Simulation summary

r2SCAN+rVV10 shifted to the HSE06 gap predicts that CsMnTe2 (C2/m) has a refractive index at long wavelengths of 3.19, an electronic permittivity of 10.2, a refractive index at 589 nm of 2.50, a birefringence at long wavelengths of 1.193, a birefringence at 589 nm of 0.521 and an onset of direct absorption at 1 per μm of 0.95 eV.
r2SCAN predicts that LaRu3Si2 (P6/mmm) has a bulk modulus of 183 GPa.
r2SCAN gives Mg2InAl (P4/mmm) a states at the Fermi level per eV per atom of its element (In 5s) of 0.082, a states at the Fermi level per eV per atom of its element (In 5p) of 0.44 and a states at the Fermi level per eV per atom of its element (Al 3p) of 0.42.
r2SCAN predicts that BaPd(PO4)2 (C2/m) has an energy above hull of 2 meV/atom, a cohesive energy of 5.14 eV/atom and a density of 4.47 g/cm³.